Simulation summary

## initially bare ZrN(100), after replacing 1.2 N per nm² by 3 F each, 0.84 nm² cell
r2SCAN+rVV10 results
number of broken back bonds per cell: 0

## H-terminated Ge(110) (one H per top Ge) with 4.4 O per nm² adsorbed, 1.36 nm² cell
r2SCAN+rVV10 results
number of broken back bonds per cell: 0

## H-adsorbed GaAs(110) (θ = 8.9 H/nm², initially adsorbate-free surface), 1.35 nm² cell
r2SCAN+rVV10 results
number of broken back bonds per cell: 0